Calculated properties

C$_{13}$H$_{11}$NO$_{5}$ (P$\bar{1}$, No. 2) was studied in r²SCAN+rVV10 shifted to the HSE06 gap, where its refractive index at long wavelengths equals 1.80, its electronic permittivity equals 3.25, its refractive index at 589 nm equals 1.88, its birefringence at long wavelengths equals 0.422, its birefringence at 589 nm equals 0.492 and its Abbe number equals 13.

Within r²SCAN shifted to the HSE06 gap, LiBH$_{2}$ (Cm, No. 8) is found to have a refractive index at long wavelengths of 1.88, an electronic permittivity of 3.54, a refractive index at 589 nm of 1.92, a birefringence at long wavelengths of 0.030, a birefringence at 589 nm of 0.035 and a Abbe number of 31.

Within r²SCAN shifted to the HSE06 gap, TlLa$_{2}$NpO$_{8}$ (P2/m, No. 10) is found to have a refractive index at long wavelengths of 2.27, an electronic permittivity of 5.15, a refractive index at 589 nm of 2.40, a birefringence at long wavelengths of 0.230, a birefringence at 589 nm of 0.225 and a Abbe number of 11.

Within r²SCAN+rVV10 shifted to the HSE06 gap, CdH2Cl2 (C2/m) is found to have a refractive index at long wavelengths of 1.68, an electronic permittivity of 2.83, a refractive index at 589 nm of 1.71, a birefringence at long wavelengths of 0.059, a birefringence at 589 nm of 0.062 and a Abbe number of 39.